r²SCAN with spin-orbit coupling run on MgCd3Te4 in Amm2 finished: VBM spin splitting (r2SCAN) = 0.000 meV, r²SCAN linear spin-splitting constant α_VBM = 0.09 eV Å, Rashba-like share of the spin pattern at the top of the valence band (r2SCAN meta-GGA) = 60 %, proportion of spin along one axis at the top of the valence band (r2SCAN meta-GGA) = 99 %, overall single-axis fraction of the VBM spin texture (r2SCAN) = 95 %